scalar-relativistic r²SCAN run on S–Te pair (neutral atoms, isolated), state: lowest found, ratio: interaction energy / unscreened nuclear repulsion energy (remark: not checked against measurements; the basis may hold a barely bound electron too tightly) finished: screening function of the repulsive pair potential at 0.4 Å = 0.0934